The Os(Sn) defect in cassiterite (tin dioxide) (charge +3, spin 1/2, about D2h symmetry, nucleus: Os with 6 O at 1.85 to 1.89 Å, part of the defect and with the most spin) was studied in HSE06 hybrid DFT (remark: transition-metal guests' couplings missed their lab check; much of the isotropic part may be the PAW potential's error; the PAW potential made test molecules' isotropic parts too large; the orbital term is left out, and may be large; the isotropic part lacks core polarization; in a test radical the isotropic part was over 25% off the all-electron value), where its principal value of A(¹⁸⁹Os) with the smallest absolute value equals -151 MHz, its principal ¹⁸⁹Os hyperfine coupling constant (second largest in magnitude) equals -170 MHz and its ¹⁸⁹Os A-tensor principal component (largest in magnitude) equals -386 MHz.